| compound | system | theory | remark | initial-state chemical shift of the In 1s binding energy from its mean in the defect-free film [eV] | In 1s binding energy shift without final-state effects, relative to the same atom in the absence of the defect [eV] |
|---|---|---|---|---|---|
| melt-quenched amorphous InGaZnO4 (quench rate 3 K/ps) | In atom (bonded to 5 O; 2.97 Å from the defect) at an O vacancy holding one H (charge -1; as H on metal; the missing O was bonded to 1 In, 1 Ga and 2 Zn; nearest metals Ga at 1.2 Å, Ga at 1.7 Å, Ga at 2.8 Å, Zn at 3.0 Å and In at 3.3 Å) | r2SCAN | not checked against measurements; a learned potential made the glass; it may ionize in a larger cell; metals trap two of the electrons, and in HSE06 such forms are almost never as stable as charge +1; without the cell's charged background, about 0.2 eV higher per unit of positive charge; with the core hole its sign may differ | -0.14 | 0.09 |